Calculated properties

[r2SCAN+rVV10] Tl2Cd3Se4 (P-3m1): computed E_gap = 0.80 eV